Calculated properties

Formula; Space group; System; Functional; Remark; Result
hydroxylated monoclinic HfO2(-111) slab carrying 2.3 bridging and 2.3 terminal OH groups per square nanometer; -; band of the symmetric In-C stretch of CH3 bonded to In (one mode per cell) at the reacting site after the step O-H* + InMe3 → O-InMe2* + CH4, cell area 1.3 nm²; rev-vdW-DF2; "such values missed their lab check in r2SCAN+rVV10; the product may have lower forms"; harmonic vibrational frequency 453 cm^-1
GaN (gallium(III) nitride); -; N self-interstitial paired with a N self-interstitial, charge +1, C1 symmetry, local vibrational mode: the 2nd highest of 7, shared by the defect's N and N; RPBE at r2SCAN's lattice; -; harmonic frequency 1173 cm^-1
β-Si3N4(0001) functionalized with NH2 at 6.0/nm² and NH at 6.0/nm²; -; "band of the N-C stretch of CH2 bonded to C and N (mixed with the C-C stretch of CH3 bonded to C; rock of CH3 bonded to C; the lower in wavenumber of 2 such; one mode per cell) at the reacting site before the step N-Hf(NH2)(NEtMe)2* + NH3 → N-Hf(NH2)2(NEtMe)* + HNEtMe (earlier: Hf(NEtMe)4 binds at N-H and loses NEtMe as HNEtMe, then NH3 replaces the grafted group's NEtMe with NH2, releasing HNEtMe), cell area 1.5 nm²"; r2SCAN+rVV10; such values missed their lab check in r2SCAN+rVV10; "harmonic vibrational frequency 899 cm^-1; harmonic frequency ω of the deuterated analog (D for H) 730 cm^-1"
alpha-cristobalite SiO2 (101) surface carrying 4.9 × 10¹⁴ single silanols/cm²; -; "band of the bend of CH bonded to two C and Zr (mixed with the C-C stretch of CH bonded to two C and Zr; the 4th highest in wavenumber of 6 such; 2 modes per cell) at the reacting site after the step O-SiMe3* + ZrCp(NMe2)3 → O-Zr(C5H5)(NMe2)2* + SiMe3(NMe2) (earlier: SiMe3(NMe2) binds at O-H and loses NMe2 as HNMe2), cell area 1.6 nm²"; r2SCAN+rVV10; "such values missed their lab check in r2SCAN+rVV10; the product may have lower forms"; "intensity-weighted centroid of the harmonic frequencies 1047 cm^-1; harmonic frequency ω of the deuterated analog (D for H) 796 cm^-1"
bare Ru(0001); -; "band of the symmetric stretch of H bonded to B and Ru (the lower in wavenumber of 2 such; one mode per cell) at the reacting site after the step BH3 → BH2* + H*, 1.0 nm² cell"; DFT (PBEsol); "such values missed their lab check in r2SCAN+rVV10; the product may have lower forms"; harmonic vibrational frequency 1795 cm^-1
clean (111) surface of iridium; -; band of the symmetric Ir-Al stretch of Al bonded to two C and three Ir (one mode per cell) at the reacting site before the step Cl* + AlMe2* → AlMe2Cl (earlier: AlMe2Cl monomer dissociates at its bond to Cl), cell area 1.0 nm²; rev-vdW-DF2; such values missed their lab check in r2SCAN+rVV10; harmonic vibrational frequency 297 cm^-1
clean (110) surface of molybdenum; -; "band of the skeletal bend at CH bonded to two C and three Mo (the highest in wavenumber of 5 such; one mode per cell) at the reacting site after the step Pt(MeCp)Me3 → Pt(MeCp)Me2* + Me*, cell area 1.1 nm²"; DFT (PBEsol); "such values missed their lab check in r2SCAN+rVV10; other bonds also changed, which the equation doesn't show; the product may have lower forms"; harmonic vibrational frequency 659 cm^-1
Si0.5Ge0.5(100) with OH bonded to each dimer's Si and H bonded to its Ge, alternating from side to side along the dimer row; -; band of the O-H stretch of hydrogen-bonded OH bonded to Si (2 modes per cell) at the reacting site after the step O-H* + MoO2Cl2 → O-MoO2Cl* + HCl, cell area 1.2 nm²; DFT (PBEsol); "one random arrangement of the alloy; the product may have lower forms"; intensity-weighted centroid of the harmonic frequencies 3515 cm^-1
4H-silicon carbide; P6_3mc; interstitial O atom paired with Ti at the Si position, 4H polytype, charge +1, Cs symmetry, local vibrational mode: the 2nd highest of 2, mostly of atoms other than the defect's O; HSE06 at r2SCAN's lattice; may lie within the host's longitudinal optical band; harmonic frequency 974 cm^-1
amorphous InGaZnO4 with 6.9 OH per nm²; -; "band of the symmetric Si-O stretch of O bonded to Ga and Si (mixed with the bend of OH bonded to Ga and In; Ga-O stretch of O bonded to Ga and Si; one mode per cell) at the reacting site after the step O-H* + O-SiH3* → (O)2SiH2* + H2 (earlier: SiH3(NiPr2) binds at O-H and loses NiPr2 as HNiPr2), 1.2 nm² cell"; r2SCAN+rVV10; "such values missed their lab check in r2SCAN+rVV10; one small patch, and a learned potential made the glass; the product may have lower forms"; "harmonic vibrational frequency 954 cm^-1; harmonic frequency ω of the deuterated analog (D for H) 954 cm^-1"
Ge (germanium); -; interstitial F atom paired with substitutional As, at the measured lattice, charge 0, C3v symmetry, local vibrational mode: the only one, mainly a stretch of Ge-F; DFT (r2SCAN); the cell may be too small; "harmonic frequency 325 cm^-1; harmonic vibrational frequency (64-site supercell, single k-point) 336 cm^-1"
alpha-aluminum oxide; R-3c; C at the O position paired with C at the Al position, charge 0, C1 symmetry, local vibrational mode: the 3rd highest of 3; DFT (r2SCAN); its lab check passed, but had no case like this; "harmonic frequency 973 cm^-1; ω_harm (both defect ¹²C → ¹³C) 958 cm^-1"
2×1-reconstructed (100) face of silicon with each row consisting of identically oriented OH–Si–Si–H dimers; -; "band of the Si-O stretch of O bonded to Mo and Si (mixed with the Mo-O stretch of O bonded to Mo and Si; one mode per cell) at the reacting site after the step O-H* + MoO2Cl2 → O-MoO2Cl* + HCl, cell area 1.2 nm²"; r2SCAN+rVV10; the product may have lower forms; "harmonic vibrational frequency 870 cm^-1; harmonic frequency ω of the deuterated analog (D for H) 871 cm^-1"